First-principles data

Within transition-state theory on RPBE//r2SCAN+rVV10, the etch step (*O)3SiF + HF(g) → (*O)2SiF2 + *OH (HF breaking the Si-O back bond, with a neighbouring group of the surface as the proton's relay) on amorphous SiO₂ terminated with free OH groups at 1.4 per nm² (at the Si that starts bonded to F at 1.58, O at 1.63, O at 1.63 and O at 1.65 Å, whose 1.63 Å bond breaks, 1.45 nm² cell) (remark: r2SCAN+rVV10 missed its lab check on barriers; one patch of a glass that a learned potential made; one site of one small amorphous model; other bonds change too; the surface is metastable, as it has a lower form) is found to have a log10 of the rate constant of crossing the barrier in s⁻¹ (from the adsorbed state, 25 °C) of -18.8 and a log10 of the rate constant of crossing the barrier in s⁻¹ (from the adsorbed state, 250 °C) of -5.0.